DFT results

ScCu3Zn9 (space group C2/m) was studied in r2SCAN, where its width of hyperbolic range equals 0.00 eV and its mean interband ε2 from 800 to 2500 nm equals 51.

Within r2SCAN, FeNi2Cu (space group I4/mmm) is found to have a width of hyperbolic range of 0.00 eV and a mean interband ε2 from 800 to 2500 nm of 29.

Within r2SCAN, orthorhombic Zn<sub>3</sub>Ru<sub>2</sub>Y<sub>3</sub> (space group Cmcm) is found to have a width of hyperbolic range of 0.00 eV and a mean interband ε2 from 800 to 2500 nm of 38.

Within r2SCAN, tetragonal Al<sub>3</sub>Ga<sub>4</sub>Ba (space group P4/mmm) is found to have a width of hyperbolic range of 0.00 eV and a mean interband ε2 from 800 to 2500 nm of 44.

Re3Ge7 (space group Cmcm) was studied in r2SCAN, where its width of hyperbolic range equals 0.03 eV and its mean interband ε2 from 800 to 2500 nm equals 6.4.

Within r2SCAN, tetragonal AuRu<sub>3</sub>Sc<sub>4</sub> (space group P4/mmm) is found to have a width of hyperbolic range of 0.00 eV and a mean interband ε2 from 800 to 2500 nm of 40.

orthorhombic In<sub>3</sub>AgPd<sub>2</sub>YLa<sub>2</sub> (space group Amm2) was studied in r2SCAN, where its width of hyperbolic range equals 0.00 eV and its mean interband ε2 from 800 to 2500 nm equals 31.

Within r2SCAN, orthorhombic Ga<sub>5</sub>Pd<sub>2</sub>Y (space group Immm) is found to have a width of hyperbolic range of 0.00 eV and a mean interband ε2 from 800 to 2500 nm of 35.

tetragonal Hf<sub>4</sub>N<sub>5</sub> (space group I4/m) was studied in r2SCAN, where its width of hyperbolic range equals 0.00 eV and its mean interband ε2 from 800 to 2500 nm equals 7.3.

orthorhombic Tl<sub>2</sub>CsBr<sub>4</sub> (space group Cmcm) was studied in r²SCAN+rVV10, where its width of hyperbolic range equals 0.31 eV and its mean interband ε2 from 800 to 2500 nm equals 3.0.

monoclinic Au<sub>5</sub>Sc (space group C2/m) was studied in r2SCAN, where its width of hyperbolic range equals 0.00 eV and its mean interband ε2 from 800 to 2500 nm equals 39.

Within r2SCAN, monoclinic Sc<sub>5</sub>CO<sub>5</sub> (space group C2/m) is found to have a width of hyperbolic range of 0.14 eV and a mean interband ε2 from 800 to 2500 nm of 1.3.

Within r2SCAN, rhombohedral AuPd<sub>2</sub>RhMg<sub>4</sub> (space group R-3m) is found to have a width of hyperbolic range of 0.00 eV and a mean interband ε2 from 800 to 2500 nm of 20.

tetragonal Pd<sub>4</sub>MgCa<sub>2</sub>Si<sub>3</sub> (space group P-4m2) was studied in r2SCAN, where its width of hyperbolic range equals 0.00 eV and its mean interband ε2 from 800 to 2500 nm equals 35.

LaScMg2Ag4 (space group R-3m) was studied in r2SCAN, where its width of hyperbolic range equals 0.00 eV and its mean interband ε2 from 800 to 2500 nm equals 25.

Within r2SCAN, tetragonal Al<sub>8</sub>PdHf<sub>2</sub> (space group P4/mmm) is found to have a width of hyperbolic range of 0.00 eV and a mean interband ε2 from 800 to 2500 nm of 42.